{"compound": "hafnium diselenide", "system": "neutral Hf-site vacancy in a sheet, in-plane strain εxx = εyy = +1%, 36 atoms per cell", "method": "DFT-PBEsol", "remark": "doubtful: the moment doesn't fit the electron count, so bands are partly filled on this k-mesh", "net spin moment of the cell [μB]": 1.5, "largest spin moment on one atom [μB]": 0.106}
{"compound": "rock-salt CaSe", "space_group": "Fm-3m", "system": "As substituting for Se, 1 in 16", "method": "DFT (LDA)", "remark": "doubtful: the moment doesn't fit the electron count, so bands are partly filled on this k-mesh", "net spin moment of the cell [μB]": 0.778, "largest spin moment on one atom [μB]": 0.368}
{"compound": "WMo3S8", "space_group": "P-6m2", "system": "neutral Mo vacancy (site 1 of 2), 48-atom cell", "method": "DFT-HSE06", "remark": "doubtful: the moment doesn't fit the electron count, so bands are partly filled on this k-mesh", "net spin moment of the cell [μB]": 1.5, "largest spin moment on one atom [μB]": 0.187}
{"compound": "wurtzite InN", "space_group": "P63mc", "system": "Pb substituting for In, 25% Pb", "method": "PBE+D3(BJ)", "remark": "doubtful", "net spin moment of the cell [μB]": 0.091, "largest spin moment on one atom [μB]": 0.040}
{"compound": "lithium chloride", "space_group": "R-3m", "system": "substitutional S on the Cl site, +1% equibiaxial strain parallel to (111), S doping level 12.5%", "method": "PBE+D3(BJ)", "net spin moment of the cell [μB]": 1, "largest spin moment on one atom [μB]": 0.460}
{"compound": "t-zirconium dioxide", "system": "substitutional Nb on the Zr site, substituted fraction x = 1/8", "method": "AM05", "net spin moment of the cell [μB]": 0.999, "largest spin moment on one atom [μB]": 0.778}
{"compound": "silver iodide", "space_group": "I-4m2", "system": "substitutional Te on the I site, +3% (001) epitaxial strain, dopant fraction 1/16", "method": "revPBE", "remark": "doubtful", "net spin moment of the cell [μB]": 0.151, "largest spin moment on one atom [μB]": 0.048}
{"compound": "Ru7CoGe4Si4", "space_group": "P1", "system": "near configuration", "method": "DFT (LDA)", "remark": "doubtful: the moment doesn't fit the electron count, so bands are partly filled on this k-mesh", "net spin moment of the cell [μB]": 1.324, "largest spin moment on one atom [μB]": 0.537}
{"compound": "Ca8SCl15", "space_group": "Cm", "system": "long dopant–dopant distance", "method": "revPBE+D3(BJ)", "net spin moment of the cell [μB]": 2, "largest spin moment on one atom [μB]": 0.484}
{"compound": "NbTaLi2O6", "space_group": "R3", "system": "neutral Li-on-Nb antisite, cell size N_atoms = 40", "method": "DFT-PBEsol", "net spin moment of the cell [μB]": 4, "largest spin moment on one atom [μB]": 0.726}
{"compound": "Pb2HfTiO6", "space_group": "Pmm2", "system": "Nb substituting for Ti, 1 in 4", "method": "DFT-PBE", "remark": "doubtful", "net spin moment of the cell [μB]": 0.129, "largest spin moment on one atom [μB]": 0.043}
{"compound": "zinc-blende ZnS", "system": "substitutional N on the S site, x_N = 25%", "method": "DFT-PBE", "remark": "doubtful", "net spin moment of the cell [μB]": 0.290, "largest spin moment on one atom [μB]": 0.048}